Simulation summary

Crystal & Case & Theory & Remark & Result \\
\hline
a bilayer of MoSiGeN4 (N-Si-N-Mo-N-Ge-N from the bottom) on MoSiGeN4 (N-Ge-N-Mo-N-Si-N from the bottom) in AbBcBbA BaAcAaB stacking & sites lettered from the bottom, anions in capitals & r2SCAN+rVV10 & not checked against measurements & valence band maximum at the Γ point with respect to the top-surface vacuum level -5.770 eV; layer 1 contribution to the VBM (layers counted from the bottom) 50 %; layer 2 contribution to the VBM (layers counted from the bottom) 50 %; vacuum-aligned CBM at K (top-side vacuum reference) -4.335 eV; layer-projected weight of the conduction band minimum (CBM) on layer 1 from the bottom 50 %; layer-projected weight of the conduction band minimum (CBM) on layer 2 from the bottom 50 % \\
bilayer of PtSSe (Se-Pt-S from the bottom) on PtSSe (S-Pt-Se from the bottom) in AbC BcA stacking & sites lettered from the bottom, anions in capitals & r2SCAN+rVV10 & not checked against measurements & vacuum-aligned VBM (upper-side vacuum as zero, at 0.25 of the Γ-to-K path) -6.447 eV; layer 1 contribution to the VBM (layers counted from the bottom) 50 %; layer 2 contribution to the VBM (layers counted from the bottom) 50 %; conduction band minimum at 0.80 of the way along Γ–K relative to the top vacuum level -5.117 eV; layer-projected weight of the conduction band minimum (CBM) on layer 1 from the bottom 50 %; layer-projected weight of the conduction band minimum (CBM) on layer 2 from the bottom 50 % \\
bilayer of H-WSTe (Te-W-S from the bottom) on H-WSTe (S-W-Te from the bottom) in AbA CbC stacking & sites lettered from the bottom, anions in capitals & r2SCAN+rVV10 & not checked against measurements & valence band maximum at the Γ point with respect to the top-surface vacuum level -5.879 eV; layer 1 contribution to the VBM (layers counted from the bottom) 50 %; layer 2 contribution to the VBM (layers counted from the bottom) 50 %; conduction band minimum at 0.59 of the way along Γ–K relative to the top vacuum level -4.642 eV; layer-projected weight of the conduction band minimum (CBM) on layer 1 from the bottom 50 %; layer-projected weight of the conduction band minimum (CBM) on layer 2 from the bottom 50 % \\
an antiparallel bilayer of CdCl2 in AbC AcB stacking & sites lettered from the bottom, anions in capitals & optB86b-vdW & not checked against measurements & VBM energy with the top-side vacuum level set to zero -8.061 eV; conduction-band minimum (CBM) measured from the upper-surface vacuum level -4.366 eV \\
bilayer of GaSe-type Ga2SSe (Se-Ga-Ga-S from the bottom) on PtSe2 in AbC BaaB stacking & sites lettered from the bottom, anions in capitals, strained to a common lattice & rev-vdW-DF2 & not checked against measurements & VBM energy with the top-side vacuum level set to zero -5.776 eV; conduction-band minimum (CBM) measured from the upper-surface vacuum level -4.638 eV \\
monolayer boron phosphide on a polar monolayer of α-In2Se3-type Ga2S3 & 2×2 on √3×√3 cells, rotated by 30°, the polar layer strained to fit, the polar layer's dipole away from boron phosphide, which lies on its sixfold side & rev-vdW-DF2 with spin-orbit coupling & not checked against measurements; rough, as the gap is nearly or fully closed & minus the ionization energy referenced to the upper vacuum level, at K of the folded supercell zone -5.354 eV; layer 1 contribution to the VBM (layers counted from the bottom) 11 %; layer 2 contribution to the VBM (layers counted from the bottom) 89 %; conduction band minimum at the supercell Γ point relative to the vacuum level above -5.335 eV; layer-projected weight of the conduction band minimum (CBM) on layer 1 from the bottom 100 %; layer-projected weight of the conduction band minimum (CBM) on layer 2 from the bottom 0.00 % \\
a bilayer of WSiGeN4 (N-Si-N-W-N-Ge-N from the bottom) on WSi2N4 in AbBcBbA CbBaBbC stacking & sites lettered from the bottom, anions in capitals, strained to a common lattice & rev-vdW-DF2 with spin-orbit coupling & not checked against measurements & valence band maximum at the Γ point with respect to the top-surface vacuum level -5.807 eV; layer 1 contribution to the VBM (layers counted from the bottom) 63 %; layer 2 contribution to the VBM (layers counted from the bottom) 37 %; vacuum-aligned CBM at K (top-side vacuum reference) -3.998 eV; layer-projected weight of the conduction band minimum (CBM) on layer 1 from the bottom 0.00 %; layer-projected weight of the conduction band minimum (CBM) on layer 2 from the bottom 100 % \\
a bilayer of GaSe-type GaInS2 (S-In-Ga-S from the bottom) on HfSe2 in AbC AccA stacking & sites lettered from the bottom, anions in capitals, strained to a common lattice & DFT (LDA) & not checked against measurements & VBM energy with the top-side vacuum level set to zero -5.187 eV; conduction-band minimum (CBM) measured from the upper-surface vacuum level -4.941 eV \\
antiparallel bilayer of Sb2Te3 in AbCaB CbAcB stacking & sites lettered from the bottom, anions in capitals & r2SCAN+rVV10 & not checked against measurements & vacuum-aligned VBM (upper-side vacuum as zero, at 0.04 of the Γ-to-K path) -4.849 eV; layer 1 contribution to the VBM (layers counted from the bottom) 49 %; layer 2 contribution to the VBM (layers counted from the bottom) 51 %; conduction band minimum (CBM) relative to the top-side vacuum level, at 0.14 of the way from Γ to M -4.209 eV; layer-projected weight of the conduction band minimum (CBM) on layer 1 from the bottom 44 %; layer-projected weight of the conduction band minimum (CBM) on layer 2 from the bottom 56 % \\
SnSSe on SnSe2 with the Se plane at the interface (Se-Sn-S upward), AbC BcA stacking & sites lettered from the bottom, anions in capitals, strained to a common lattice & optB86b-vdW & not checked against measurements & VBM energy with the top-side vacuum level set to zero -6.336 eV; conduction-band minimum (CBM) measured from the upper-surface vacuum level -5.904 eV \\
anti-aligned CdCl2-on-HfSe2 bilayer in the AbC BaC registry & sites lettered from the bottom, anions in capitals, strained to a common lattice & DFT (LDA) & not checked against measurements & VBM energy with the top-side vacuum level set to zero -5.588 eV; conduction-band minimum (CBM) measured from the upper-surface vacuum level -5.218 eV \\
5-layer stack of InSe in AbbA BccB AbbA CaaC AbbA stacking & sites lettered from the bottom, anions in capitals & r2SCAN+rVV10 & not checked against measurements & vacuum-aligned VBM (top-side vacuum, at fractional distance 0.09 from Γ to M) -5.673 eV; layer 1 contribution to the VBM (layers counted from the bottom) 10 %; layer 2 contribution to the VBM (layers counted from the bottom) 23 %; layer 3 contribution to the VBM (layers counted from the bottom) 31 %; layer 4 contribution to the VBM (layers counted from the bottom) 25 %; layer 5 contribution to the VBM (layers counted from the bottom) 10 % \\